Computed values

DFT (r2SCAN) predicts that Pb4SnS5 (space group No. 12) (remark: doubtful) has a mean electron mass of 0.15 electron masses.
DFT (r2SCAN) gives Na2Mg2PBi (space group No. 99) an energy of formation of -0.60 eV per atom.
hybrid DFT (HSE06) gives Mg2CdZnO4 (space group No. 115) a computed band gap of 2.92 eV.
DFT (r2SCAN) predicts that InAlTe2 (space group No. 166) has a resistivity times mean free path, ρλ (in the basal plane) of 56.89 10⁻¹⁶ Ω m² and a resistivity times mean free path, ρλ (along c) of 37.78 10⁻¹⁶ Ω m².
DFT-LDA predicts that YNi3Al2 (space group No. 65) has a density of states within about 0.2 eV of the Fermi level of 0.766 states/eV per atom.
r2SCAN-L predicts that LaLu3S4F4 (space group No. 44) has a volume of 16.8 Å³ per atom.
DFT (PBEsol) gives In5GaAl2O12 (space group No. 1) a static permittivity of 12.2.
DFT (r2SCAN) predicts that SrNiSO6 (space group No. 149) has a lowest optical phonon at the zone centre (negative if imaginary) of 130.7 cm⁻¹, a mean electronic relative permittivity of 5.367 and a long-wavelength refractive index (mean over directions) of 2.317.